Calculated properties

According to AM05, KRbY$_2$Cd$_2$As$_4$ in Cm, monoclinic (remark: doubtful: it includes the strain energy of another functional's geometry) has a formation energy referenced to the Cmc21 phases of RbYCdAs$_2$ and KYCdAs$_2$ of 0.651 meV/atom.